Simulation summary

DFT-r2SCAN predicts that a Ga atom (bonded to 4 O; 3.18 Å from the defect) at interstitial H (charge -1; as H on metal; nearest metals Ga at 1.6 Å, Zn at 2.5 Å, Zn at 2.8 Å, Ga at 3.1 Å and Ga at 3.2 Å) in amorphous InGaZnO4 (cooled at 270 K/ps) (remark: such values missed their lab check; a learned potential made the glass; usually not the lowest form at this charge) has a ⁷¹Ga QCC (C_Q) of -24.4 MHz and an electric field gradient asymmetry parameter of 0.61.
DFT-r2SCAN gives a Ga atom (with a share of the trapped electrons; neighbours O at 1.85, 1.88 and 1.95 Å; nearest metal In at 2.53 Å; 1.6 Å from the defect) at an O vacancy holding one H (charge -1; as H on metal; the missing O was bonded to 1 In, 2 Ga and 1 Zn; nearest metals Ga at 1.6 Å, In at 1.8 Å, Ga at 2.1 Å, Zn at 2.6 Å and Zn at 3.6 Å) in amorphous In-Ga-Zn-O (In:Ga:Zn = 1:2:1) (remark: such values missed their lab check; a learned potential made the glass; metals trap two of the electrons, and in HSE06 such forms are almost never as stable as charge +1; the sign means little, as η is near 1) a ⁷¹Ga QCC (C_Q) of -23.5 MHz and an electric field gradient asymmetry parameter of 0.98.
DFT-r2SCAN predicts that a Ga atom (bonded to 5 O at 1.83 to 2.08 Å) in amorphous In-Ga-Zn-O (In:Ga:Zn = 1:3:6) (defect-free quenched configuration #4) (remark: such values missed their lab check; a learned potential made the glass) has a ⁷¹Ga QCC (C_Q) of -9.5 MHz and an electric field gradient asymmetry parameter of 0.54.
HSE06 on r2SCAN geometries gives a Ga atom (bonded to 5 O; 3.23 Å from the defect) at interstitial H (charge -1; as H on metal; nearest metals Ga at 1.7 Å, In at 2.0 Å, Ga at 3.1 Å, Ga at 3.2 Å and Ga at 3.2 Å) in amorphous In-Ga oxide (In:Ga = 1:5) (remark: such values missed their lab check; a learned potential made the glass; usually not the lowest form at this charge; includes a lasting rearrangement of the glass) a ⁷¹Ga QCC (C_Q) of -20.2 MHz.
DFT-r2SCAN gives a Ga atom (bonded to 4 O; 3.46 Å from the defect) at an O vacancy (charge +2; the missing O was bonded to 1 In, 1 Ga and 1 Zn; nearest metals In at 2.8 Å, Zn at 2.9 Å, Ga at 3.1 Å, In at 3.3 Å and Ga at 3.5 Å) in amorphous In-Ga-Zn-O (In:Ga:Zn = 2:3:1) (remark: such values missed their lab check; a learned potential made the glass; includes a lasting rearrangement of the glass) a ⁷¹Ga QCC (C_Q) of -10.3 MHz and an electric field gradient asymmetry parameter of 0.89.
LAK on r2SCAN geometries gives a Ga atom (bonded to 4 O; 3.74 Å from the defect) at interstitial H (charge -1; as a hydroxyl; nearest metals Zn at 2.4 Å, Ga at 2.4 Å, Zn at 2.4 Å, Zn at 2.7 Å and Zn at 2.7 Å) in amorphous Ga-Zn oxide (Ga:Zn = 1:2) (remark: such values missed their lab check; a learned potential made the glass; metals trap two of the electrons, and in HSE06 such forms are almost never as stable as charge +1) a ⁷¹Ga QCC (C_Q) of -9.1 MHz.
LAK on r2SCAN geometries gives a Ga atom (with a share of the trapped electrons; neighbours O at 1.90, 1.98 and 1.98 Å; nearest metal Ga at 2.58 Å; 1.62 Å from the defect) at an O vacancy (charge 0; the missing O was bonded to 2 Ga and 1 Zn; nearest metals Ga at 1.6 Å, Ga at 1.8 Å, Zn at 2.5 Å, Ga at 3.0 Å and Ga at 3.3 Å) in gallium zinc oxide (amorphous, 5 Ga per 1 Zn) (remark: such values missed their lab check; a learned potential made the glass) a ⁷¹Ga QCC (C_Q) of 32.7 MHz and an electric field gradient asymmetry parameter of 0.44.
LAK on r2SCAN geometries predicts that a Ga atom (bonded to 4 O; 3.66 Å from the defect) at an O vacancy holding one H (charge -1; as H on metal; the missing O was bonded to 1 Ga and 3 Zn; nearest metals Ga at 1.6 Å, Zn at 1.6 Å, Ga at 2.0 Å, Ga at 3.2 Å and Ga at 3.3 Å) in amorphous In-Ga-Zn-O (In:Ga:Zn = 1:3:2) (remark: such values missed their lab check; a learned potential made the glass; it may ionize in a larger cell; metals trap two of the electrons, and in HSE06 such forms are almost never as stable as charge +1) has a ⁷¹Ga QCC (C_Q) of 14.0 MHz.